Computed values

Pd6BC [P312] was studied in HSE (remark: doubtful: it includes the strain energy of another functional's geometry), where its mixing energy relative to Pd3B and Pd3C in the P6322 structure equals 2.592 meV per atom.